Simulation summary

[WC] ZnPbS₂ (P4/mmm, no. 123): near-Fermi-level density of states (DOS, window half-width ≈ 0.2 eV) = 0.195 states/eV per atom, mean Fermi velocity ⟨vF⟩ = 7.166 10⁵ m/s
[GGA-PBE] W₄Hf₃Si₅ (Cm, no. 8), biaxial ε∥ = +0.75%, (001) plane: near-Fermi-level density of states (DOS, window half-width ≈ 0.4 eV) = 0.509 states/eV per atom, strain energy = 1.591 meV atom⁻¹, average in-plane stress (tensile positive) = 1.953 GPa
[r²SCAN] SnGeSi₂O₈ (Pm, no. 6), +0.8% [001] uniaxial strain: electron band mass = 0.36 mₑ
[GGA-PBEsol] GaAlP₂ (Cm, no. 8): energy relative to the Cm ordering with 44% unlike pairs = 0.610 meV atom⁻¹
[PBE+U] La₃Ga₅MnO₁₄ (P321, no. 150): magnetization M = 0.1 μ_B/atom
[SevenNet-l3i5+D3(BJ) (machine-learned potential)] InGaSc2N4 (P-42m), on the lattice of InGaAl2N4: single-crystal elastic constant C44 = 42.03 GPa
[GGA-PBEsol] Ti₃Ta₂Al₁₁ (P4mm, no. 99), +3.6% [100] uniaxial strain: mean atomic volume = 16 Å³/atom
[r²SCAN] TiAl3-type Pd₃In (I4/mmm, no. 139), initial symmetry I4/mmm, configuration 2: transverse sound velocity vt of the polycrystalline aggregate = 2.062 km s⁻¹, Debye temperature ΘD from the average sound velocity = 274.6 K
[GGA-PBE] LuY (R3̄m, no. 166): enthalpy of formation = 0.0 eV/atom
[SevenNet-l3i5 (machine-learned potential)] HgBe₄Te₅ (I4̄m2, no. 119): isotropic shear modulus μ (Hill approximation) = 20.29 GPa, E_VRH = 52.75 GPa, single-crystal elastic constant C11 = 74.44 GPa, single-crystal elastic constant C12 = 18.26 GPa, single-crystal elastic constant C13 = 35.21 GPa, single-crystal elastic constant C33 = 71.31 GPa
[MACE-MPA-0 (machine-learned potential)] hcp copper (P6₃/mmc, no. 194), ε = +3% along [112̄0], all other strain components zero (remark: without LO-TO splitting): highest phonon wavenumber at q = 0 (without LO–TO splitting) = 226 1/cm
[GGA-PBE] LiRuIn₂ (Fm3̄m, no. 225): near-Fermi-level density of states (DOS, window half-width ≈ 0.2 eV) = 0.508 states/eV per atom, mean Fermi velocity ⟨vF⟩ = 6.328 10⁵ m/s